Compound; Space group; Method; Binding energy of a hydrogen-like donor [meV]; Orbital radius of a hydrogen-like donor [Å]; Static permittivity that screens a point charge
calcium magnesium metasilicate diopside; -; r2SCAN; 141.1; 6.6; 8.0
Cu₂CdGeSe₂S₂; No. 31; r2SCAN; 11.4; 55.5; 11.4
CaBi4O9; P2/c; r2SCAN; 49.2; 5.7; 25.7
Rb₃AlO₃; No. 12; r2SCAN; 122.3; 7.5; 8.7
defect chalcopyrite zinc indium telluride; -; r2SCAN+rVV10; 14.2; 43.3; 11.6
wurtz-stannite Ag₂CdGeS₄; -; r2SCAN; 28.8; 27.1; 9.2
rock-salt MgS; Fm-3m; PBEsol; 26.2; 18.3; 14.8
ordered CdTe₀.₇₅S₀.₂₅; No. 25; r2SCAN+rVV10; 13.2; 52.1; 10.5
LuWN₃; No. 15; r2SCAN; 129.3; 3.88; 14.6
Ga₄Al₂O₉; No. 165; r2SCAN; 33.8; 16.8; 12.6
MgHgZn2Se4; I-42m; r2SCAN+rVV10; 16.6; 40.5; 10.7